Calculated properties

1. BaMg$_4$In$_8$ (space group C2/m), neutral indium monovacancy (V$_\text{In}$) (site 1 of 4), 26-atom supercell: r²SCAN mean radial shift ⟨Δr⟩ of the defect's first neighbours (negative if inward) -0.045 Å, max. displacement of host atoms 0.186 Å
2. Cu$_2$GeTe$_3$ (space group Cm), platinum dopant on a copper site (Pt$_\text{Cu}$), site fraction 1/10: r2SCAN+SOC (remark: doubtful: it includes the strain energy of another functional's geometry) ΔE$_{sub}$ 0.45 eV